DFT results

* amorphous multicomponent oxide with In, Ga and Zn cations in a mole ratio of 2:1:2, In atom (with a share of the trapped electrons; neighbours O at 2.11, 2.18, 2.34 and 2.39 Å; nearest metal Ga at 2.70 Å; 2.01 Å from the defect) at an O vacancy (charge 0; the missing O was bonded to 3 In and 1 Ga; nearest metals Ga at 1.8 Å, In at 2.0 Å, In at 2.4 Å, In at 2.5 Å and Ga at 3.5 Å): LAK on r2SCAN geometries (remark: such values missed their lab check, which had only other elements; a learned potential made the glass) quadrupole coupling C_Q of ¹¹⁵In -315 MHz, field-gradient asymmetry η 0.22